Simulation summary

B1 zinc oxide by SCAN (remark: doubtful: it includes the strain energy of another functional's geometry) => energy relative to the wurtzite structure 122.3 meV/atom
cadmium selenide (CdSe) (P63/mmc) by DFT-PBE => energy relative to the wurtzite structure 176.3 meV/atom